First-principles data

Compound & Symmetry & System & Theory & Remark & Result \\
\hline
PtSnTiSe$_{6}$ & No. 149 & two-dimensional (2D) nanosheet, 1 layer & r²SCAN & - & EA 5.4 eV \\
IrPt & I41/amd & (001) surface, 3.9 Å film & HSE & doubtful: it includes the strain energy of another functional's geometry & specific surface energy 2.6 J m-2 \\